Sb_B in cubic boron nitride (in the q = +2 charge state) was studied in hybrid DFT (HSE06) (remark: from a small supercell, whose images affect the defect strongly), where its Sb self-force constant (same in all directions) equals 57.1 eV/Å².

Within LAK on r2SCAN geometries, a Zn atom (bonded to 4 O at 1.94 to 2.07 Å) in amorphous InGaZnO4 (a-InGaZnO4) (defect-free, melt-quenched sample 8) (remark: such values missed their lab check; a learned potential made the glass) is found to have a ⁶⁷Zn quadrupole coupling C_Q (eQV_zz/h) of 25.2 MHz.

Within HSE06 on r2SCAN geometries, a Ga atom (bonded to 4 O at 1.84 to 1.87 Å) in amorphous oxide of Ga and Zn in the atomic ratio 1:2 (defect-free, melt-quenched sample 1) (remark: such values missed their lab check; a learned potential made the glass) is found to have a gallium-71 quadrupolar coupling C_Q of 9.0 MHz.

Within r2SCAN ΔSCF on r2SCAN+rVV10 geometries, a C atom (bonded to 3 H and Si; one of 3 alike) of intact adsorbed SiMe3(OMe) on pristine Mo(110) (adsorbed at an areal density of 0.89/nm²) (remark: its lab check passed, but had no case like this; the hole is probably overscreened in this small cell; a charge-transfer final state, so the main line may lie higher) is found to have a C 1s binding energy (referenced to the Fermi level, calibrated to one measured line) of 285.42 eV.

gaseous RuCl2(CO)3 (name: tricarbonyldichlororuthenium) was studied in ωB97M-V//ωB97X-D3(BJ), where its ground-state multiplicity equals 1.

The reaction Hf(NEtMe)4 → HfC12H32N4(H)* (in which the surface's O-H bond parts, with what it took from the surface in brackets; Hf(NEtMe)4 = tetrakis(ethylmethylamido)hafnium) at a full inhibitor layer of bis(dimethylamino)dimethylsilane (bound by SiMe2(NMe2)2 + H* → SiC4H12N* + C2H7N; 1.7 per nm²), less one molecule per cell, on a-HfO2 with an OH site density of 6.7 sites/nm² (1.19 nm² of surface per supercell) was studied in ωB97M-V//r2SCAN+rVV10 (remark: not checked against measurements; a product has no bond to the surface, and might desorb; one patch of a glass that a learned potential made), where its final-state energy with products adsorbed, relative to reactants at infinite separation equals -1.64 eV.

Within PBE0-D3(BJ), the gas-phase reaction Hf(SiMe3)Cl3 → HfCl3 + SiMe3 is found to have a length of the Hf-Si bond to the dissociating ligand before dissociation of 2.705 Å, a total Mayer-Wiberg bond order to the leaving ligand of 0.88, a reciprocal of the compliance constant of the bond that breaks of 117 N/m, a Σq_Bader over the atoms of the leaving ligand, reactant state of -0.20 e and a vertical bond dissociation energy, electronic energy only of 264 kJ mol⁻¹.

an isolated pair of neutral Be and Sn atoms (lowest electronic state found, relative to the separate atoms) was studied in scalar-relativistic MP2 (remark: not checked against measurements), where its interatomic potential at 0.4 Å equals 811.9 eV, its interatomic potential at 0.45 Å equals 600.7 eV, its interatomic potential at 0.5 Å equals 457.9 eV, its interatomic potential at 0.6 Å equals 274.9 eV, its interatomic potential at 0.7 Å equals 165.2 eV and its interatomic potential at 0.8 Å equals 101.7 eV.

Within PBE0-D3(BJ), the gas-phase reaction PEt3 + HF → PEt2F + C2H6 is found to have an imaginary frequency of the transition state (absolute value) of 676 cm^-1, a breaking F-H bond length in the transition state of 1.384 Å, a breaking P-C bond length in the transition state of 2.388 Å, a TS C-H bond distance (bond being made) of 1.226 Å and a TS P-F bond distance (bond being made) of 2.132 Å.

The band of the antisymmetric C-H stretch of CH3 bonded to N (the lower in wavenumber of 2 such; one mode per cell) at the reacting site after the step N-H* + SiMe2(NMe2)2 → N-SiMe(NMe2)2* + CH4 on β-Si3N4(0001) with 6.0 NH2/nm² and 6.0 NH/nm² (computational cell 1.5 nm² in area) was studied in r2SCAN+rVV10 (remark: the product may have lower forms), where its average interatomic distance in the bonds that stretch equals 1.099 Å and its axial component of the bond's Cartesian interatomic force constant equals 27.7 eV/Å².

SiClCH3 adsorbate on CoSi2(111), Si-terminated was studied in RPBE//rev-vdW-DF2 (remark: the same calculation in rev-vdW-DF2 missed its lab check), where its formation energy w.r.t. CH4(g) + SiH4(g) + HCl(g) + H2(g) equals -0.73 eV.

platinum dibismuthide (P31m) (r2SCAN lattice parameters and atomic positions) was studied in r2SCAN + spin-orbit coupling (remark: without dispersion, so weakly bound layers or chains may lie too far apart), where its resistivity–mean free path product for transport along a, constant-λ approximation equals 44.4 ×10⁻¹⁶ Ω m², its product of bulk resistivity and electron mean free path for current along c, with constant mean free path equals 38.0 ×10⁻¹⁶ Ω m² and its ρ×λ figure of merit (constant mean free path, from the isotropic average of the conductivity tensor) equals 42.1 ×10⁻¹⁶ Ω m².

the reaction SiHCl2* → SiHCl* + Cl* on W(110) was studied in harmonic transition-state theory on r2SCAN+rVV10//rev-vdW-DF2 (remark: the same calculation in rev-vdW-DF2 missed its lab check on barriers; the saddle is mainly another motion than the bond's breaking), where its log₁₀ of the forward rate constant kf (s⁻¹) at 200 °C equals 12.5, its log₁₀ of the forward rate constant kf (s⁻¹) at 300 °C equals 12.4, its log₁₀ of the forward rate constant kf (s⁻¹) at 400 °C equals 12.4 and its log10(k_rev/s⁻¹) at 300 °C, per site at unit coverages equals 1.9.

Within DD-PBE0 on r2SCAN+rVV10 geometries, the Ruddlesden-Popper phase Sr4Ti3O10 ((001) film at +3% biaxial strain, space group Aea2) (remark: not checked against measurements; the Ruddlesden-Popper cell can't hold tilts that may lower it) is found to have a computed energy band gap of 4.0 eV.

The reaction Cl* + H* → HCl(g) (recombinative desorption) at the two atoms of one dimer (Ge-Cl and Ge-H) on H-passivated Ge0.875Sn0.125(001)-2×1, except at the reaction site, pseudomorphic to Ge with −1.9% in-plane strain (slab model with a 2.56 nm² lateral cell) was studied in transition-state theory on RPBE//r2SCAN+rVV10 (remark: r2SCAN+rVV10 missed its lab check on barriers; one random arrangement of the alloy; the products lie above the transition state), where its log10(k/s⁻¹) at 300 °C equals 0.5, its log10(k/s⁻¹) at 400 °C equals 2.4 and its log10(k/s⁻¹) at 500 °C equals 3.8.

thiophene adsorbed on bare β-Mo2N(001) (intact molecule, surface coverage 0.69 nm^-2) was studied in rev-vdW-DF2 (remark: the surface is metastable, as it has a lower form), where its shortest S(adsorbate)-Mo(surface) bond length equals 2.53 Å.

Within r2SCAN ΔSCF, Ru_C in cubic diamond (carbon) (charge 0, atom: C with 3 C at 1.51 Å and 1 Ru at 1.81 Å, 1.8 Å from the defect) (remark: such values missed their lab check) is found to have a C 1s core-level binding energy shift from the defect-free crystal of -1.25 eV, an initial-state term of ΔEB(C 1s) (defective minus perfect crystal) of -0.96 eV and a screening contribution to the C 1s binding-energy shift with respect to the pristine crystal of -0.29 eV.

the reaction Ta((CH3)3CNH)N* → Ta((CH3)3CN)N* + H* on N-terminated ε-TaN(10-11) was studied in r2SCAN+rVV10//rev-vdW-DF2 (remark: the same calculation in rev-vdW-DF2 missed its lab check; the barrier may be too low, as DFT didn't follow the whole path), where its activation barrier relative to the adsorbed reactant equals 1.03 eV.

Within DFT (r2SCAN), a Ga atom (bonded to 4 O and 1 H; to 5 O without the defect; 1.82 Å from the defect) at an O vacancy holding two H (charge +2; as one H on metal and a hydroxyl; the missing O was bonded to 3 Ga; nearest metals Ga at 1.8 Å, Ga at 1.9 Å, Ga at 2.4 Å, Ga at 3.1 Å and Ga at 3.5 Å) in amorphous Ga2O3 (a-Ga2O3) (remark: not checked against measurements; a learned potential made the glass; without the cell's charged background, about 0.2 eV higher per unit of positive charge; with the core hole its sign may differ) is found to have an initial-state chemical shift of the Ga 1s binding energy from its mean in the defect-free film of 0.60 eV and a defect-induced initial-state shift in the Ga 1s binding energy of the same atom of 0.68 eV.

Within r2SCAN+rVV10, the reaction [C4H9S]* + TiCl4 → Cl* + [C4H9S]TiCl3 at a full inhibitor layer of butanethiol (bound by BuSH → C4H9S* + ½ H2; 5.7 per nm²) on bare Ru(0001) (1.57 nm² cell) (remark: not checked against measurements; the separated products may be too high) is found to have a reaction energy including product desorption, relative to the separated reactants of 1.69 eV.

the gas-phase dissociative ionization e⁻ + BH2(NHMe) → BH(NHMe) + H⁺ + 2 e⁻ was studied in PBE0-D3(BJ)//ωB97X-D3(BJ) (remark: not checked against measurements), where its thermochemical threshold at 0 K equals 17.97 eV.

the gas-phase reaction Nb((CH3)3CN)(N(CH3)2)3 → NbH((CH3)3CN)(N(CH3)2)2 + CH3NCH2 was studied in PBE0-D3(BJ) (remark: not checked against measurements), where its enthalpy of reaction at 298 K equals 188.2 kJ mol⁻¹ and its reaction entropy change, ΔSr, at 298 K and 1 bar equals 176 J/(mol K).

Within ωB97M-V//ωB97X-D3(BJ), the gas-phase dissociation nPrCOOH → CH2C(O)OH + C2H5 (parent molecule: butyric acid) (remark: not checked against measurements) is found to have a BDE at 0 K of 3.62 eV.

the first transition state in the aqueous cleavage of the Si-Si bond of SiH-Si across the dimer of a nine-atom cage cut from Si(100) and capped with H (a cluster model of silicon) by water (3 further explicit waters, in pure water, direct path with no adduct; at this point: Si-O forms, Si-Si breaks and H transfer) was studied in B3LYP-D4/C-PCM, where its Si–Si(leaving group) distance equals 2.874 Å, its imaginary-mode frequency νi (magnitude) equals 333 cm^-1, its length of the partially formed Si-O bond equals 1.851 Å and its angle between the incoming and leaving groups at the reaction center equals 175 degrees.

The recoil ejection of Cl from the surface of Si(100)-2×1 fully covered by Cl-Si-Si-Cl dimers (kick 50° from the outward normal at a random open azimuth to the Cl atom, which has 1 Cl-Si bond to the surface and is outermost, 1.18 nm² cell at 0 K) was studied in DFT (r2SCAN) (remark: this method missed its lab check on differences between elements' cohesive energies), where its unrelaxed binding energy of Cl (cost of removal as a neutral atom, all atoms fixed) equals 4.06 eV.

Within LAK on r2SCAN geometries, the P6₃mc phase of ZnO with 1.39% of its zinc atoms replaced by antimony (5.9×10²⁰ cm⁻³) (periodically repeated neutral impurity with 3m point symmetry, at the pure host's r2SCAN lattice constants, SOC not included) (remark: not checked against measurements; another form is close in energy, and other methods may prefer it) is found to have a dopant-induced shift of the lowest CBM sublevel of -1.002 eV, a spectral weight of the lowest level formed by splitting of the conduction band edge Ec of 27 %, a shift of the second-lowest split CBM level upon doping of 0.295 eV and a spectral weight (split conduction band edge, 2nd-lowest level) of 72 %.

Within r2SCAN on HSE06 geometries, P_O in magnesium oxide (charge +2, spin 1/2, about C2 symmetry, nucleus: O with 6 Mg at 2.09 to 2.20 Å, 2.81 Å from the atom with the most spin, mean of 2 alike) (remark: this charge is never the stable one) is found to have a ¹⁷O quadrupole coupling constant of 1.06 MHz and a site spin magnetisation (Voronoi-cell integration) of 0.054 electrons.

A Mo atom (bonded to H and 5 Cl, and to Ti of the surface) of intact adsorbed MoCl5 on TiN(111) slab capped by a complete O plane in place of the next N plane, with one O–H bond per three capping O atoms (adsorbed at an areal density of 1.08/nm²) was studied in r2SCAN ΔSCF on r2SCAN+rVV10 geometries (remark: its lab check passed, but had no case like this; an idealized termination; may be in another magnetic state; its calibration, in a metal, may not carry over; a bond of the surface opens; less sure for a transition metal in a compound), where its Mo 3d5/2 binding energy (referenced to the Fermi level, calibrated to one measured line) equals 228.22 eV.

the gas-phase reaction CH3CH2OH + SiCl(OSiH3)3 → HCl + Si(OSiH3)3(OCH2CH3) (second reactant: a molecular model of a chloride; surface modeled: silica) was studied in ωB97M-V//ωB97X-D3(BJ) (remark: not checked against measurements), where its ΔH_rxn at 298 K equals -21.3 kJ mol⁻¹, its ΔGr at 1 bar and 100 °C equals -4.8 kJ mol⁻¹, its ΔGr at 1 bar and 200 °C equals -0.2 kJ mol⁻¹, its ΔGr at 1 bar and 300 °C equals 4.3 kJ mol⁻¹ and its ΔGr at 1 bar and 400 °C equals 8.8 kJ mol⁻¹.

Within r2SCAN + transition-state theory with r2SCAN vibrations, Vac_Al in vanadium trialuminide (I4/mmm) (Al3Ti-type structure) (remark: this method missed its lab check on diffusion in compounds; uses lower magnetic states in which it wasn't relaxed) is found to have a log10 Dd ∥ c (defect diffusivity in cm²/s, T = 300 °C) of -12.3.

Within DFT (r2SCAN), Sc_i in amorphous InGaZnO4 (net charge +3, mean of the cells) (remark: a learned potential made the glass) is found to have a Bader charge of Sc in the initial state of the migration of 2.12 e, a total spin magnetic moment at the initial NEB endpoint of 0 Bohr magnetons, a shortest interatomic distance to Sc in the initial state of migration of 2.02 Å and a strain energy of the glass in the initial state of migration of 5.41 eV.

the aqueous OH⁻ etch step that breaks the Ga-N bond of [Ga(OH)3-NH2]⁻ (model cluster for GaN in caustic solution) (microsolvated by 3 additional H2O, c(etchant) = 1 mol/L, bond hydrolysis) was studied in ωB97M-V/C-PCM//B3LYP-D4 (remark: this method missed its lab check; continuum solvation is poor at so high a charge; the metal has fewer neighbors than in many solids, so may react far more easily than its film; the metal may hold too few waters; ωB97M-V's barriers on metals are below measured ones), where its ΔG‡ at 25 °C (maximum rise in G from the reactants or any prior minimum) equals 20.2 kJ mol⁻¹ and its log10 of the pseudo-first-order Eyring rate constant per bond in s⁻¹ at 25 °C and 1 mol/L etchant equals 9.3.